Calculated properties

rev-vdW-DF2 predicts that a Bi substitutional on Pt (Bi_Pt) in titanium platinum telluride (TiPtTe4) in P-3m1 (1 in 4) has a D(E) averaged from about 0.4 eV below to about 0.4 eV above E_F of 0.534 states/eV per atom.

optB88-vdW predicts that a neutral Zn vacancy (next to 6 Al, 4 Ti and 2 Zn) in Ti2Zn3Al3 in Pmmm (32-atom cell) (remark: doubtful: the average over energy may be far from the value at the Fermi level itself, and can even change the other way) has a D(E) averaged from about 0.4 eV below to about 0.4 eV above E_F of 0.414 states/eV per atom.

HSE06 hybrid DFT gives a neutral Ge-on-In antisite defect (Ge_In) (site 2 of 2) in In2SnGeTe4 in P2/m (32-atom cell) a D(E) averaged from about 0.4 eV below to about 0.4 eV above E_F of 0.324 states/eV per atom.

OFR2 predicts that KNa2Ga3Te6 in C2/m has a D(E) averaged from about 0.4 eV below to about 0.4 eV above E_F of 0.332 states/eV per atom.